Calculated properties

Task: estimate the rev-vdW-DF2//r2SCAN+rVV10 result for the reaction O-Hf(NEtMe)3* + NH2 → O-Hf(NEtMe)2(NMeCHMe)* + NH3 (hydrogen abstraction by a radical; following O-H* + Hf(NEtMe)4 → O-Hf(NEtMe)3* + HNEtMe; the grafted Hf is bonded to one O and one OH of the surface) on α-cristobalite SiO2(101) with 4.9 single silanols per nm² (1.63 nm² cell) (remark: not checked against measurements; no saddle was found).
Answer: overall activation energy, largest rise from any state to a later one, with desorption included 0.12 eV

Q: What does r2SCAN+rVV10 give for the etch step *RuOCl2 + *Cl → RuOCl3(g) (the Ru is an adatom, and takes Cl from the terrace) on Ru(0001) + 4.0 Cl nm⁻² (terrace) (lateral cell area of 1.01 nm²) (remark: not checked against measurements; the open-shell product is less sure; the saddle may be that of another motion)?
A: The overall energy barrier, desorption included (largest energy rise from any state to any later state) is 6.06 eV.

Task: estimate the r2SCAN+rVV10 result for the etch step *Hf + *NH2 + HCl(g) + H2O(g) → *Hf-Cl + H2O(g) + NH3(g) (HCl turning NH2 into NH3, with H2O as the proton's relay) on aminated monoclinic HfO2(001), with 3.8 bridging NH2 and 3.8 bridging OH per nm² (lateral cell area of 1.06 nm²) (remark: not checked against measurements; a barrierless path may exist; a better way to the gas may need less; a lower path may exist; the barrier may be largely the molecule's release from another site; the surface is metastable, as it has a lower form).
Answer: overall energy barrier, desorption included (largest energy rise from any state to any later state) 1.65 eV

Q: What does BEEF-vdW on rescaled rev-vdW-DF2 geometries give for upward diffusion of subsurface fluorine at the Al/Ir-terminated (110) facet of IrAl (2.0 F/nm², most stable site at 2.15–4.3 Å depth → most stable site at depth ≤ 2.15 Å) (remark: not checked against measurements)?
A: The overall classical barrier height (ZPE excluded) is 0.04 eV.